When α-nickel(II) molybdate is calculated with r²SCAN+U, the lowest optical vibration is 95 cm⁻¹. When monoclinic Ru4Mn2BaO11 (No. 9) is calculated with r²SCAN+U, the volume is 12 Å³/atom. We ran r²SCAN with the coupling to phonons on monoclinic RuMg2Si2 (No. 12) and found that its Sommerfeld coefficient γ in r2SCAN is 5.91 mJ/(mol K²). When tetragonal Co2SrGe2 (No. 139) is calculated with r²SCAN+rVV10 (remark: the magnetic order is undecided), the largest atomic moment is 0.73 μB, the magnetisation is 0.00 T, the size of the spin polarisation at Fermi level is 0.00 % and the lead of parallel spins over the best other order is -3 meV per magnetic atom. When tetragonal Pd21Ge8 (No. 88) is calculated with r²SCAN, the shear modulus is 33 GPa and the Young's modulus is 94 GPa. When orthorhombic PbCaSr (No. 62) is calculated with AMSET without the carriers' screening of phonons (r²SCAN's bands fitted to HSE06's, with spin-orbit coupling), the mobility of holes at 900 K by AMSET is 9 cm²/(V s), the peak power factor with holes at 900 K by AMSET is 5.0 μW/(cm K²), the Seebeck coefficient with 10¹⁹ holes per cm³ at 900 K by AMSET is 28 μV/K, the peak figure of merit with holes at 900 K for an assumed lattice is 0.35, the mobility of holes at 900 K by AMSET along the second-best axis is 5 cm²/(V s) and the rate at which polar phonons scatter holes in the pure crystal at 900 K is 210.8 per ps. We ran r²SCAN on trigonal In2Sc2Rb2O7 (No. 162) and found that its density is 5.09 g/cm³, its energy above competing phases is 30 meV/atom and its cohesive energy is 5.16 eV/atom. We ran r²SCAN+U on the (11-20) surface of alpha-strontium manganese trioxide (No. 194) and found that its surface energy is 1.3 J/m2. We ran AMSET without the carriers' screening of phonons (r²SCAN's bands fitted to HSE06's, with spin-orbit coupling) on CaFe2O4-type Co2CaO4 and found that its share of polar phonons in the pure crystal's scattering of electrons at 900 K is 87 %, its ratio of the best axis's peak power factor with electrons at 900 K by AMSET to the worst axis's at that doping is 2.2, its peak power factor with electrons at 900 K by AMSET along the best axis is 7.0 μW/(cm K²), its conductivity with 10¹⁹ electrons per cm³ at 900 K by AMSET is 1 S/cm and its mobility with 10¹⁹ electrons per cm³ at 900 K by AMSET is 1 cm²/(V s). We ran r²SCANh on trigonal LGS (La3Ga5SiO14) (No. 143) and found that its net magnetic moment is 0.0 μB/atom. We ran r²SCAN on monoclinic NaGeTaO5 (No. 15) and found that its formation energy is -2.5 eV/atom. When monoclinic Sn2Mg2As3P (No. 5) is calculated with TASK, the calculated band gap is 1.8 eV.